Calculated properties

Compound, Symmetry, Functional, Result
tetragonal GaSnPN4, I-4, HSE06 hybrid DFT, calculated minimum direct energy gap 4.05 eV
orthorhombic KZnFeF6, Imma, r2SCAN+U, "maximum on-site magnetic moment 4.07 μ_B; magnetization 0.00 T; lowest energy among non-FM spin configurations, referenced to FM -37.5 meV per magnetic atom"